Calculated properties

At the HISS level, a P vacancy with added F near the interface of Al2O3 on In-terminated InP(001) (2.0 Å into the InP from interface 1, the upper cation-terminated (001) face of InP against Al2O3) (remark: one site in one model; one charge is only metastable; includes a wider rearrangement of the stack; its depth differs with its charge; the same calculation in HSE06 missed its lab check) shows a 0/-1 CTL relative to the InP VBM of 2.22 eV and a 0/-2 CTL relative to the InP VBM of 2.11 eV.